Calculated properties

* CaCdPH (P6₃mc, no. 186): evGW0@PBEsol computed band gap 2.3 eV